Simulation summary

formula	space group	case	theory	remark	result
Rh3NiB2(100) surface	C2/m	5.5 Å thick film	r²SCAN	-	calculated band gap 0.00 eV
Mg3S2Se(100) surface	Immm	9.3 Å thick film	WC	-	electron affinity 3.70 eV
Hf2Zn3Ga	Pmm2	-	HSE06	-	density of states within about 0.4 eV of the Fermi level 0.338 states/eV per atom
SrMg2InGe(100) surface	I4mm	9.1 Å thick film	r²SCAN	-	work function 3.39 eV
Mg6Ag2Ga	P-3m1	neutral Ag antisite on the Mg site (next to 4 Ag, 3 Ga and 7 Mg), 36-atom supercell, referenced to the pure elements	PET-MAD-S 1.6 (machine-learned potential)	-	formation energy 0.24 eV
B5P2AsSb2	Imm2	-	r2SCAN+SOC	-	hole mass (harmonic mean over directions) 0.234 m_e
NbWCrN3	Cm	neutral W vacancy, 24 atoms per supercell	HSE12s	-	net spin moment of the cell 0.004 μB; largest spin moment on one atom 2.607 μB
Co3Zn(110) surface	P4/mmm	8.9 Å thick film	PBEsol	-	net magnetic moment 1.16 μB/atom
Zr2Nb2C3(11-20) surface	R-3m	8.0 Å thick film	r²SCAN	-	work function 3.21 eV
MgZn2O3	P2_1/m	Li dopant on a Zn site (site 2 of 2), 1 of 8 replaced	PBEsol	-	substitution energy -0.01 eV
WIr2Co	Ama2	-	HSE06	doubtful	volume 13.7 Å³/atom
InPd2SnBi	C2/m	-	PET-OMat-S (machine-learned potential)	-	bulk modulus 77 GPa
LiTiIrSn	F-43m	-	r2SCANh	-	onset of strong absorption (10 per μm) 2.313 eV; reflectance at 589 nm 44.61 %; refractive index at 589 nm 5.022; extinction coefficient at 589 nm 0.007; refractive index at 193 nm 2.487; extinction coefficient at 193 nm 2.343
Cu3Sn	P6_3/mmc	Ni dopant on a Cu site, 1 of 18 replaced	HISS	-	density of states within about 0.4 eV of the Fermi level 0.217 states/eV per atom
Zn6S3Se2Te	C222	neutral Se vacancy, 24 atoms per supercell	HSE06	-	calculated widest gap near the Fermi level 2.361 eV; calculated gap between filled and empty levels 2.361 eV
Pd3Ag4(010) surface	Immm	4.0 Å thick film	PBEsol	-	surface energy 1.48 J/m2
TiVW4N6	Pm	-	LDA	-	density of states within about 0.4 eV of the Fermi level 0.428 states/eV per atom
BaPdO3	P6_3mc	-	PBEsol	-	bulk modulus 69 GPa
Ca4AgCuN2(010) surface	Amm2	3.5 Å thick film	HSE06	-	ionization energy 2.58 eV
RuNi3Al4	P4/mmm	-	HISS	-	calculated band gap 0.00 eV
Ga3Al2N3As2	R3m	-	r²SCAN	-	formation energy -0.43 eV/atom
Ni2AuIn4	-	(10-11) slab, thickness t ≈ 7 Å (ordered-cell indices), Bi substitution at the outermost In sites	PBEsol	-	work function 4.20 eV
InGa2BAs4(11-20) surface	R3m	5.9 Å thick film	HSE06	-	calculated band gap 0.67 eV
Sn7Si5	Pm	Mn dopant on a Si site (site 4 of 5), 1 of 10 replaced	r2SCAN+rVV10	doubtful: the moment doesn't fit the electron count, so bands are partly filled on this k-mesh	net spin moment of the cell 3.667 μB; largest spin moment on one atom 3.904 μB